Calculated properties

compound  symmetry  functional  remark  magnetic moment per atom [Bohr magnetons per atom]
GeS  Imm2  r2SCAN+D4  -  0.0
PdSm2BaO5  P4/mbm  DFT (r2SCAN)  4f moments left out  0.0
TiThBr4Cl4  C2  r2SCAN+rVV10  -  0.0
Li7Ag2As3  I-4m2  hybrid DFT (HSE06)  -  0.0